Crystal, Functional, First reactant's reacting Mo–H bond length [Å], MBO of the reacting Mo–H bond in reactant 1, Hirshfeld charge of Mo in the first reactant [e], Separation between the H and O atoms of the second reactant's reacting bond [Å], MBO of the reacting H–O bond in reactant 2
gas-phase protolysis MoH2(EtCp)2 + CH3OH → MoH(CH3O)(EtCp)2 + H2, ωB97X-D3(BJ), 1.67, 0.84, 0.35, 0.96, 0.98